Calculated properties

- free-standing (112) slab of tetragonal (P42/nmc) ZrO2 with 8 cation layers, indices based on a 3.6 × 3.6 × 5.2 Å unit cell, +3% in-plane biaxial strain, no adsorbates: r²SCAN+rVV10 (remark: not checked against measurements; it may have no barrier to the lower form; only metastable) ECoN in cation layer 1 from the surface (mean of both sides) 4.8, ECoN in cation layer 2 from the surface (mean of both sides) 5.8, ECoN in cation layer 3 from the surface (mean of both sides) 6.6, ECoN in cation layer 4 from the surface (mean of both sides) 6.9
- isolated slab with 8 metal-atom layers built from bulk P21/c Hf0.5Zr0.5O2 in the (110) orientation, alternate-plane Hf/Zr ordering, ε_biaxial = -1.5%, bare surfaces: r²SCAN+rVV10 (remark: not checked against measurements) ECN of cation layer 1 from the higher-vacuum-level face 5.4, ECN of cation layer 2 from the higher-vacuum-level face 6.6, ECN of cation layer 3 from the higher-vacuum-level face 6.8, ECN of cation layer 4 from the higher-vacuum-level face 6.8, ECN of cation layer 5 from the higher-vacuum-level face 6.8, ECN of cation layer 6 from the higher-vacuum-level face 6.8
- unsupported (001) nanosheet comprising 6 cationic layers of antipolar Pbca-HfO2, indexing cell: 10.0 × 5.2 × 5.0 Å, adsorbates: none: r²SCAN+rVV10 (remark: not checked against measurements) ECoN in cation layer 1 from the surface (mean of both sides) 5.6, ECoN in cation layer 2 from the surface (mean of both sides) 6.7, ECoN in cation layer 3 from the surface (mean of both sides) 6.8
- (110)-cut slab of B1-MgO (Fm-3m) with 7 cationic layers and vacuum on both sides, uncovered surfaces: r²SCAN+rVV10 (remark: not checked against measurements) ECoN in cation layer 1 from the surface (mean of both sides) 3.9, ECoN in cation layer 2 from the surface (mean of both sides) 5.9, ECoN in cation layer 3 from the surface (mean of both sides) 6.0, ECoN in cation layer 4 from the surface (mean of both sides) 6.0
- a free-standing (01-12) film of 5 cation layers cut from α (corundum, R-3c) Al2O3, indexed on a 4.8 × 4.8 × 13.0 Å cell, bare: r²SCAN+rVV10 (remark: not checked against measurements) ECN of cation layer 1 from the higher-vacuum-level face 3.7, ECN of cation layer 2 from the higher-vacuum-level face 5.6, ECN of cation layer 3 from the higher-vacuum-level face 5.7, ECN of cation layer 4 from the higher-vacuum-level face 5.8, ECN of cation layer 5 from the higher-vacuum-level face 4.8
- (0001) slab in vacuum with 7 cation layers cleaved from bulk wurtzite AlN (space group P6_3mc), 2×2 surface unit cell (33 Å²) with 3 each of OH⁻ and H⁺ adsorbed on the positive and negative sides, respectively: r²SCAN+rVV10 (remark: not checked against measurements) CN_eff (cation layer 1 from the polarization's positive face) 4.4, CN_eff (cation layer 2 from the polarization's positive face) 4.0, CN_eff (cation layer 3 from the polarization's positive face) 4.0, CN_eff (cation layer 4 from the polarization's positive face) 4.0, CN_eff (cation layer 5 from the polarization's positive face) 4.0, CN_eff (cation layer 6 from the polarization's positive face) 4.0
- free-standing (01-11) film of 3 cation layers cut from hexagonal (P-3m1) La2O3, indexing cell: 3.9 × 3.9 × 6.1 Å, adsorbates: none: r²SCAN+rVV10 (remark: not checked against measurements) ECoN in cation layer 1 from the surface (mean of both sides) 4.9, ECoN in cation layer 2 from the surface (mean of both sides) 6.2
- freestanding (001)-oriented rutile TiO2 (P42/mnm) film 10 cation layers thick, 2×2 lateral supercell (A = 84 Å²), top and bottom surfaces each carrying 8 H2O: r²SCAN+rVV10 (remark: not checked against measurements) ECoN in cation layer 1 from the surface (mean of both sides) 5.2, ECoN in cation layer 2 from the surface (mean of both sides) 5.8, ECoN in cation layer 3 from the surface (mean of both sides) 5.9, ECoN in cation layer 4 from the surface (mean of both sides) 5.9, ECoN in cation layer 5 from the surface (mean of both sides) 6.0
- free-standing fluorite-type CeO2 (Fm-3m) nanosheet with (100) faces and 6 cation layers, each surface carrying 2 added H2O per 29 Å²: r²SCAN+rVV10 (remark: not checked against measurements) ECoN in cation layer 1 from the surface (mean of both sides) 7.9, ECoN in cation layer 2 from the surface (mean of both sides) 7.9, ECoN in cation layer 3 from the surface (mean of both sides) 8.0
- a free-standing (100) film of 6 cation layers cut from β (C2/m) Ga2O3, indexed on a 12.2 × 3.0 × 5.8 Å cell, 2×1 cell, with 1 × (O added as a peroxide) on each face per 35 Å² cell: r²SCAN+rVV10 (remark: not checked against measurements) ECoN in cation layer 1 from the surface (mean of both sides) 4.5, ECoN in cation layer 2 from the surface (mean of both sides) 4.9, ECoN in cation layer 3 from the surface (mean of both sides) 4.9
- a free-standing (100) film of 6 cation layers cut from rock salt (Fm-3m) GaN, bare: r²SCAN+rVV10 (remark: not checked against measurements) ECoN in cation layer 1 from the surface (mean of both sides) 5.0, ECoN in cation layer 2 from the surface (mean of both sides) 6.0, ECoN in cation layer 3 from the surface (mean of both sides) 6.0